[HISS] an O vacancy with added F near the interface of SiO2 on the polar faces of 4H-SiC, 0.7 Å into the amorphous SiO2 from interface 2, the C face, (000-1), of 4H-SiC against SiO2 (remark: one site in one model; one charge is only metastable; its depth differs with its charge; the same calculation in HSE06 missed its lab check): (+1/0) charge transition level above the VBM of 4H-SiC = -0.08 eV